Computed values

compound; symmetry; case; theory; remark; result
bare RuAl(110); -; "N atom (bonded to 2 C and Zr; N-C 1.45 Å, N-Zr 2.12 Å) of intact adsorbed Zr(NMe2)4, coverage 1.00 per nm²"; r2SCAN ΔSCF on r2SCAN+rVV10 geometries; not checked against measurements; initial-state part of the N 1s shift (relative to N bonded to 2 C and Zr in gaseous Zr(NMe2)4, after adding the adsorbate-free surface's work function) 1.23 eV
4H-SiC; -; N interstitial defect, 4H polytype, charge +1, on the C site with 4 Si at 1.88 to 1.90 Å, atom: N with 1 C at 1.33 Å and 2 Si at 1.73 to 1.77 Å, part of the defect; r2SCAN ΔSCF; such values missed their lab check; initial-state part of the N 1s shift (relative to N on C's site at charge +1) -1.21 eV
Si₃N₄-on-silicon system with (001) substrate orientation; -; "N atom (bonded to 3 Si at 1.74 to 1.76 Å; 5.9 Å from the defect's centre; 0.8 Å into the amorphous Si3N4 from the interface) at a Si vacancy with added 2 H (charge -1; spin moment 1 μB; 4.3 Å into the Si from the interface) in a stack"; PBEsol ΔSCF on HSE06 geometries; "atoms' shifts narrowly missed their lab check; one small model of the interface"; "initial-state part of the N 1s shift (relative to the mean line inside the amorphous Si3N4 without the defect) -0.29 eV; final-state (screening) part of the N 1s shift (relative to the mean line inside the amorphous Si3N4 without the defect) -0.16 eV"
NH₂- and NH-covered beta-phase Si₃N₄(101̄0) (4.5 and 4.5 per nm², respectively); -; "surface N atom (bonded to 2 H, and to O of the adsorbate; donating an H bond to N; 0.5 Å above the adsorbate-free surface's top heavy atom) beside reacted atomic O (turned into H2NO (with NH2 from the slab, on Si)), adsorbed at an areal density of 0.76/nm²"; r2SCAN ΔSCF on r2SCAN+rVV10 geometries; "its lab check passed, but had no case like this; other products may be lower"; initial-state part of the N 1s shift (relative to the substrate's own line) 2.33 eV
uncovered (111) face of rhodium; -; "N atom (in C8H24N4Ta; bonded to 2 C and Ta; N-C 1.44 Å, N-Ta 2.06 Å) of reacted Ta(NMe2)5 (split into C8H24N4Ta (on Rh) and C2H6N (on Rh)), adsorbed at an areal density of 1.01/nm²"; r2SCAN ΔSCF on r2SCAN+rVV10 geometries; "not checked against measurements; other products may be lower"; initial-state part of the N 1s shift (relative to N bonded to 2 C and Ta in gaseous Ta(NMe2)5, the mean over its unlike such atoms, after adding the adsorbate-free surface's work function) 1.81 eV
diamond cubic Si; Fd-3m; N on Si's site next to Sn on Si's site, charge +1, atom: N with 3 Si at 1.96 Å and 1 Sn at 2.41 Å, part of the defect; r2SCAN ΔSCF; "such values missed their lab check; one k-point can split like atoms by about 0.3 eV"; initial-state part of the N 1s shift (relative to N on Si's site at charge -1) 2.08 eV
Ru(0001) surface with a 1/4 ML p(2×2) oxygen adlayer in hcp hollow sites; -; N atom (bonded to 2 C and Si) of intact adsorbed SiH3(NiPr2), adsorbed at an areal density of 0.99/nm²; r2SCAN ΔSCF on r2SCAN+rVV10 geometries; "not checked against measurements; at best metastable, as a reacted form is lower"; initial-state part of the N 1s shift (relative to N bonded to 2 C and Si in gaseous SiH3(NiPr2), after adding the adsorbate-free surface's work function) 1.40 eV
pristine NiAl(110); -; N atom (bonded to 2 C and Sn) of intact adsorbed Sn(NMe2)4, adsorbed at an areal density of 1.08/nm²; r2SCAN ΔSCF on r2SCAN+rVV10 geometries; "not checked against measurements; partly dissociated, with a bond stretched by over 18%"; initial-state part of the N 1s shift (relative to N bonded to 2 C and Sn in gaseous Sn(NMe2)4, after adding the adsorbate-free surface's work function) 1.12 eV